Computed values

r2SCAN run on orthorhombic hafnium(IV) oxide (space group Pca2₁), C–Sr defect pair (C_O–Sr_Hf), charge -2, at a 4-fold site of O, C1 symmetry, local vibrational mode: the only one, an asymmetric Hf-C-Hf stretch (remark: its lab check passed, but had no case like this) finished: harmonic wavenumber ν̃ = 896 cm⁻¹, ω_harm (¹²C → ¹³C at the defect's C) = 865 cm⁻¹
r²SCAN+rVV10 run on Ni(111) slab with an adatom, reaction Ni(CO)2* + CO(g) → Ni(CO)3* at the added Ni atom (originally bonded to 3 Ni), 1.30 nm² cell (remark: not checked against measurements; a ligand lies nearer to the terrace than to the adatom; a state may be metastable) finished: reaction energy for uptake of the ligand = -1.76 eV
rev-vdW-DF2 run on solid Re(Me)4O, molecular crystal, space group C2/c, 2 formula units per primitive cell (remark: this method missed its lab check on differences between like compounds; this functional's sublimation energies depend on the pseudopotentials) finished: sublimation energy excluding zero-point and thermal contributions = 72.6 kJ mol⁻¹, Δ_subH at 298 K = 66.6 kJ mol⁻¹, ΔE (crystal → unrelaxed gas-phase molecules) = 73.8 kJ mol⁻¹, molecular relaxation energy (gas-phase minimum minus isolated molecule at its crystal geometry) = -1.2 kJ mol⁻¹
r2SCAN run on a-InZnO (In:Zn = 1:1), O atom (bonded to 2 In and 3 Zn; to 2 In and 2 Zn without the defect; 2.80 Å from the defect) at an O vacancy holding two H (charge 0; as two H on metals; the missing O was bonded to 2 In and 2 Zn; nearest metals Zn at 2.0 Å, In at 2.1 Å, Zn at 2.5 Å, In at 2.7 Å and In at 3.4 Å) (remark: not checked against measurements; a learned potential made the glass; the structure isn't a minimum in HSE06; with the core hole its sign may differ) finished: O 1s XPS binding energy shift (initial-state approximation) referenced to the mean of all O sites in the defect-free film = 0.26 eV, initial-state oxygen 1s core-electron binding energy minus that of the same atom without the defect = 0.04 eV
HSE06 run on trivalent silicon defect bonded to three oxygen atoms near the SiO₂/Si(001) interface in model 3, 3.6 Å into the amorphous SiO2 from interface 2, total charge 0, reaction: Si-H + NH3 → Si-NH2 + H2 (remark: one path at one site in one model; an end point may not be fully relaxed; the products have a lower arrangement; not checked against measurements) finished: final-state energy minus the summed energies of the separate neutral passivated site and gas-phase NH₃ molecule = -0.02 eV
ωB97X-D3(BJ) run on protolytic cleavage of a ligand from Ti(CH₃)Cl₃ by (CH₃)₃CNH₂ yielding Ti((CH₃)₃CNH)(CH₃)Cl₂ and HCl in the gas phase finished: length of the reacting Ti–Cl bond in the first reactant = 2.17 Å, Mayer bond order in reactant 1 of the Ti–Cl bond involved in the reaction = 1.15, Hirshfeld stockholder charge of the first reactant's titanium atom = 0.45 e, length of the hydrogen–nitrogen bond that reacts in the second reactant = 1.02 Å, Mayer bond order of the reacting H-N bond in the second reactant = 0.99
r²SCAN+rVV10//rev-vdW-DF2 run on NH₂(ad) on a Mo(321) slab preloaded with 1.8 acac ligands per nm², 1.67 nm² cell, acac: acetylacetonate (remark: the same calculation in rev-vdW-DF2 missed its lab check on clean surfaces; the layer has a lower arrangement that the search missed) finished: formation energy w.r.t. NH₃(g) + H₂(g) = -1.81 eV
r²SCAN on HSE06 geometries run on ordered Hf₀.₅Zr₀.₅O₂ (space group Pc), Ti–Y defect pair (Ti_Hf–Y_Hf), polar orthorhombic phase, Hf and Zr in alternate (001) planes, charge 0, spin 1/2, about C1 symmetry, nucleus: O with 2 Hf at 2.06 to 2.13 Å and 1 Zr at 2.18 Å, 2.7 Å from the atom with the most spin (remark: a lower, rearranged state exists; in a test radical the isotropic part was over 25% off the all-electron value) finished: ¹⁷O isotropic hyperfine coupling constant = -9.12 MHz, anisotropic part b of the ¹⁷O hyperfine interaction (A∥ = a_iso + 2b) = -8.63 MHz